compound & system & theory & remark & result \\
\hline
RP Sr$_5$Ti$_4$O$_{13}$ & (001) film at +1% biaxial strain, space group Cmc21, the ideal Ruddlesden-Popper cell's axes a ≤ b & PBEsol on r2SCAN+rVV10 geometries & not checked against measurements; its symmetry isn't settled & a-axis Born effective charge averaged over the Sr atoms 2.49 e; mean Sr BEC along b 2.49 e; average dynamical effective charge of strontium in the c direction 2.65 e; a-axis Born effective charge averaged over the Ti atoms 6.85 e; mean Ti BEC along b 6.85 e; average dynamical effective charge of titanium in the c direction 6.47 e \\
(111) SrTiO$_3$/CaTiO$_3$ perovskite SL & 1 and 1 cation planes in turn, stress-free, space group Pmn21, pseudocubic axes a ≤ b ≤ c & PBEsol on r2SCAN+rVV10 geometries & not checked against measurements & a-axis Born effective charge averaged over the Sr atoms 2.46 e; mean Sr BEC along b 2.51 e; average dynamical effective charge of strontium in the c direction 2.51 e; a-axis Born effective charge averaged over the Ca atoms 2.48 e; mean Ca BEC along b 2.51 e; average dynamical effective charge of calcium in the c direction 2.51 e \\
perovskite SrTiO$_3$ with 6 Ti replaced by Sn in a supercell of 8 formula units & stress-free P21 structure, one SQS configuration, axes of the pseudocubic cell with a ≤ b ≤ c & PBEsol on r2SCAN+rVV10 geometries & not checked against measurements & a-axis Born effective charge averaged over the Sr atoms 2.50 e; mean Sr BEC along b 2.56 e; average dynamical effective charge of strontium in the c direction 2.57 e; a-axis Born effective charge averaged over the Sn atoms 4.28 e; mean Sn BEC along b 4.52 e; average dynamical effective charge of tin in the c direction 4.52 e \\
RP-phase Sr$_4$Ti$_3$O$_{10}$ co-doped with 2 La at the Sr site and 2 Al at the Ti site per 2 f.u. & lowest arrangement found, stress-free, space group C2, the ideal Ruddlesden-Popper cell's axes a ≤ b & PBEsol on r2SCAN+rVV10 geometries & not checked against measurements & a-axis Born effective charge averaged over the Sr atoms 2.46 e; mean Sr BEC along b 2.46 e; average dynamical effective charge of strontium in the c direction 2.81 e; a-axis Born effective charge averaged over the La atoms 4.45 e; mean La BEC along b 4.44 e; average dynamical effective charge of lanthanum in the c direction 3.74 e \\
perovskite SrTiO$_3$ with 1 Ti replaced by Zr in a supercell of 4 formula units & P4 phase in a (001) film epitaxially constrained to the SrVO$_3$ lattice, referred to pseudocubic axes a ≤ b & PBEsol on r2SCAN+rVV10 geometries & not checked against measurements; for one orientation of the dopants & a-axis Born effective charge averaged over the Sr atoms 2.46 e; mean Sr BEC along b 2.46 e; average dynamical effective charge of strontium in the c direction 2.68 e; a-axis Born effective charge averaged over the Zr atoms 6.52 e; mean Zr BEC along b 6.52 e; average dynamical effective charge of zirconium in the c direction 6.08 e \\
perovskite SrTiO3 with 5 Ba for Sr in 8 formula units & one quasi-random cell, stress-free, space group Cm, pseudocubic axes a ≤ b ≤ c & PBEsol on r2SCAN+rVV10 geometries & not checked against measurements & a-axis Born effective charge averaged over the Sr atoms 2.60 e; mean Sr BEC along b 2.58 e; average dynamical effective charge of strontium in the c direction 2.58 e; a-axis Born effective charge averaged over the Ba atoms 2.77 e; mean Ba BEC along b 2.79 e; average dynamical effective charge of barium in the c direction 2.79 e \\
SrTiO$_3$ perovskite (1 Mg_Ti + 1 O vacancy per 4 f.u.) & lowest in energy of the configurations tested, no applied stress, space group Pm, referred to pseudocubic axes a ≤ b ≤ c & PBEsol on r2SCAN+rVV10 geometries & not checked against measurements & a-axis Born effective charge averaged over the Sr atoms 2.45 e; mean Sr BEC along b 2.40 e; average dynamical effective charge of strontium in the c direction 2.62 e; a-axis Born effective charge averaged over the Ti atoms 6.13 e; mean Ti BEC along b 6.04 e; average dynamical effective charge of titanium in the c direction 5.55 e \\
Ruddlesden-Popper Sr4Ti3O10 & (001) film clamped to the lattice of SrMoO3, space group Aea2, the ideal Ruddlesden-Popper cell's axes a ≤ b & PBEsol on r2SCAN+rVV10 geometries & not checked against measurements; its symmetry isn't settled & a-axis Born effective charge averaged over the Sr atoms 2.47 e; mean Sr BEC along b 2.47 e; average dynamical effective charge of strontium in the c direction 2.66 e; a-axis Born effective charge averaged over the Ti atoms 6.50 e; mean Ti BEC along b 6.50 e; average dynamical effective charge of titanium in the c direction 6.24 e \\